Computed values

PdMnTe$_2$ (space group R3m, No. 160), two-dimensional (2D) nanosheet, layer number N = 1 by PBEsol+SOC -> magnetization M 0.91 μ_B/atom
Ag2CuSnSe4 (space group I-42m) by PBEsol -> ΔH$_f$ -0.18 eV per atom
SnCa$_3$Se$_4$(110) (space group P4/mmm, No. 123), 14.7-Å-thick slab by HSE06 -> EA 2.91 eV
Sc4AgAl3 (space group Pmmm), neutral Al-on-Sc antisite (next to 4 Ag and 4 Al), 32-atom cell, from the pure elements by r2SCAN+SOC (remark: doubtful: it includes the strain energy of another functional's geometry) -> defect formation energy 0.67 eV
Sn$_2$Ca$_6$NF (space group I4/mmm, No. 139), Sb substitutional on Sn, substituted fraction x = 1/6 by PBEsol -> substitution energy E$_{sub}$ -0.18 eV
ScZr4In (space group Cmmm) by r2SCAN -> ΔH$_f$ -0.20 eV per atom
RuNb$_3$Ta (space group Cm, No. 8) by RPA@r2SCAN -> formation energy referenced to the R-3m phases of Nb$_4$Ru and Ta$_4$Ru 12.81 meV per atom
Nb$_2$CaSrO$_6$ (space group I-42m, No. 121), Bi substitutional on Ca, substituted fraction x = 1/4 by optB88-vdW (remark: doubtful: it includes the strain energy of another functional's geometry) -> substitution energy E$_{sub}$ 5.95 eV
trirutile WCr$_2$O$_6$(100), 6.8-Å-thick slab by HSE06 (remark: not the ground state) -> calculated bandgap energy 1.78 eV
Mo$_5$NbTi(100) (space group Fmm2, No. 42), 7.9-Å-thick slab by r2SCAN -> workfunction 3.80 eV
ZnNi$_4$Y$_2$As$_3$ (space group P-4m2, No. 115), neutral vacant Ni site (site 1 of 3), supercell size: 30 atoms, reference: pure elements by r2SCAN -> defect formation energy 0.51 eV
PdAs$_2$O$_6$(11-20) (space group P-31m, No. 162), 9.8-Å-thick slab by MACE-MPA-0 (machine-learned potential) (remark: doubtful: the cells may differ in a second way, such as a distortion that only some of them made, so their differences needn't come from the stated change) -> surface energy per unit area 0.78 J/m2